PBE0 gives Ac4O4BrCl3 (space group I4mm) a calculated band gap of 6.48 eV.
WC gives the (100) surface of TiNbO₄ (space group I4̄m2, #119) (slab thickness = 3.9 Å) a density of states within about 0.2 eV of the Fermi level of 0.440 states/eV per atom.